First-principles data

DFT (PBEsol) run on cubic Mg2PbZrO6 in #225 finished: V/N = 13.9 Å3/atom